Simulation summary

2-MnP4, (010) face, d_slab = 21.4 Å
functional: DFT (PBE)
remark: doubtful: it includes the strain energy of another functional's geometry
specific surface energy: 0.93 J/m²